Calculated properties

r²SCAN+rVV10 predicts that Zr<sub>3</sub>FeCu [C2/m] has a near-Fermi-level density of states (DOS, window half-width ≈ 0.2 eV) of 0.914 states/eV per atom.